{"formula": "CaCo2O6", "sg": "P-31m", "xc": "HSE12s", "maximum local spin moment [μB]": 0.556}